Computed values

## CH$_{3}$CH$_{2}$C(O)CHCHCHCHCH/Mo(110)
rev-vdW-DF2 results
shortest bond from adsorbate C to surface Mo: 2.17 Å
shortest bond from adsorbate H to surface Mo: 2.02 Å
shortest bond from adsorbate O to surface Mo: 2.13 Å
longest C-C bond length within the adsorbate: 1.54 Å
longest C-H bond length within the adsorbate: 1.16 Å
C-O bond length within the adsorbate: 1.38 Å